rhombohedral Mo3S4 (molybdenum sulfide) in R-3, uniaxial strain ∥ [1-100]: -2.25% by BEEF-vdW -> E(ε) − E(0) 2.250 meV atom⁻¹, stress along the uniaxial loading direction (positive for tension) -1.508 GPa
tetragonal MgPt6Ga intermetallic in P4/mmm by AM05 -> mean density of states in a window of roughly ±0.2 eV centred on EF 0.678 states/eV per atom
hexagonal HfAl2Ga6 intermetallic in P6/mmm by r2SCAN-L -> V/N 17.1 Å3/atom
orthorhombic BaGa4O7 (barium gallium oxide) in Pmn2_1 by DD-r2SCANH -> computed minimum vertical band gap 6.117 eV